crystal  space group  method  mean atomic volume [Å3/atom]
Ga6SeTe8  P3m1  rev-vdW-DF2  26.1